Calculated properties

r²SCAN run on AlCTi₂ in P6₃/mmc, magnesium substituting for aluminum (Mg_{Al}) finished: magnetic moment on the Mg atom = 0 μB, relaxation volume = 5.1 Å³, closest Mg-Ti contact = 2.92 Å, closest Mg-Al contact = 3.06 Å